ScHfTi2Sb2 [I4mm]; SevenNet-l3i5 (machine-learned potential); volume: 21 Å³/atom